Calculated properties

Formula, Case, Functional, Remark, Result
amorphous Si3N4 with 4.3 NH2 and 4.3 NH per nm², "surface N atom (bonded to 3 H and Si; donating an H bond to N; 0.9 Å below the adsorbate-free surface's top heavy atom) beside reacted MeSO3H (split into CH3O3S (on Si) and H (on N)), coverage 0.86 per nm²", r²SCAN+rVV10, "one small patch, and a learned potential made the glass; the surface is metastable, as it has a lower form; other products may be lower", length of the shortest nitrogen–hydrogen bond 1.02 Å; longest N–H bond 1.03 Å; bonded N–Si distance 1.89 Å; hydrogen-bond distance from the donated H to the N acceptor 2.05 Å
"(NH2 + H)/AlN(10-10) (one Al-NH2 bond per top Al, one N-H bond per top N)", "surface N atom (bonded to 3 H and Al; donating an H bond to F, donating an H bond to N; 0.1 Å above the adsorbate-free surface's top heavy atom) beside reacted HF (split into F (with no bond to the surface) and H (on N)), 1.08 nm⁻² coverage", r²SCAN+rVV10, other products may be lower, length of the shortest nitrogen–hydrogen bond 1.02 Å; longest N–H bond 1.08 Å; bonded N–Al distance 1.92 Å; hydrogen-bond distance from the donated H to the N acceptor 1.97 Å; hydrogen-bond distance from the donated H to the F acceptor 1.46 Å